Crystal	Space group	Case	Method	Result
AlNi(001) surface	#198	11.6 Å film	PBE	average distance from each atom to its closest neighbor 2.414 Å; film thickness t from the outermost nuclear positions 9.959 Å; minimum atomic pair distance r_min 2.373 Å
Zn2CaP2(11-20) surface	#164	6.0 Å film	r2SCAN	average distance from each atom to its closest neighbor 2.476 Å; film thickness t from the outermost nuclear positions 4.235 Å; minimum atomic pair distance r_min 2.367 Å
ordered In0.4Al0.6As0.8Sb0.2(11-20) surface	#160	6.4 Å film	PBE	average distance from each atom to its closest neighbor 2.527 Å; film thickness t from the outermost nuclear positions 5.021 Å; minimum atomic pair distance r_min 2.444 Å
ScInAl2N4	Imma	(110) surface, 6.5 Å film	PBEsol	average distance from each atom to its closest neighbor 2.078 Å; film thickness t from the outermost nuclear positions 4.621 Å; minimum atomic pair distance r_min 1.981 Å
Ge2PBr	#31	two-dimensional (2D) nanosheet, 2 layers	rev-vdW-DF2	average distance from each atom to its closest neighbor 2.499 Å; thickness between the outermost atoms 19.65 Å; mean interlayer distance 11.05 Å
GaIn2Te2Se(11-20) surface	#156	6.3 Å film	PBEsol	average distance from each atom to its closest neighbor 2.769 Å; film thickness t from the outermost nuclear positions 4.837 Å; minimum atomic pair distance r_min 2.554 Å
D019 Co3Nb(0001) surface	-	4.1 Å film	PBE	average distance from each atom to its closest neighbor 2.439 Å; film thickness t from the outermost nuclear positions 1.978 Å; minimum atomic pair distance r_min 2.439 Å
Hf4CN3(11-20) surface	#166	4.8 Å film	PBEsol	average distance from each atom to its closest neighbor 2.190 Å; film thickness t from the outermost nuclear positions 3.295 Å; minimum atomic pair distance r_min 2.157 Å